Simulation summary

Formula & Case & Theory & Remark & Result \\
\hline
hydroxylated (101) surface of α-cristobalite SiO$_{2}$ with 4.9 single silanol groups nm⁻² & etch step (*O)SiF3 + HF(g) + H2O(g) → *OH + H2O(g) + SiF4(g) (HF breaking the last Si-O back bond, with H2O as the proton's relay; once the site has reacted with 2 HF), in-plane supercell area: 1.63 nm2 & transition-state theory on rev-vdW-DF2//r2SCAN+rVV10 & r2SCAN+rVV10 missed its lab check on barriers; the products lie above the transition state; this method's largest rise lies between other states & decadic logarithm of the reaction rate constant in s⁻¹ for an intermediate passing over the barrier at 25 °C -0.9; decadic logarithm of the reaction rate constant in s⁻¹ for an intermediate passing over the barrier at 250 °C 4.9; decadic logarithm of the reaction rate constant in s⁻¹ for an intermediate passing over the barrier at 600 °C 8.0 \\
β-Si$_{3}$N$_{4}$(0001) with respective NH$_{2}$ and NH surface densities of 6.0 and 6.0 nm⁻² & reaction N-AlEt2* + NH3 + NH3 → N-AlEt(NH2)* + C2H6 + NH3 (co-reactant's ligand exchange; following N-H* + AlEt3 → N-AlEt2* + C2H6; the grafted Al is bonded to one N and two NH2 of the surface), computational cell spanning 1.50 nm^2 & transition-state theory on RPBE//r2SCAN+rVV10 & r2SCAN+rVV10 missed its lab check on barriers; other bonds change too & base-10 log of the elementary-step rate constant, in s⁻¹, from the adsorbed initial state at 100 °C -3.5; base-10 log of the elementary-step rate constant, in s⁻¹, from the adsorbed initial state at 200 °C -0.2; base-10 log of the elementary-step rate constant, in s⁻¹, from the adsorbed initial state at 300 °C 2.0; base-10 log of the elementary-step rate constant, in s⁻¹, from the adsorbed initial state at 400 °C 3.5 \\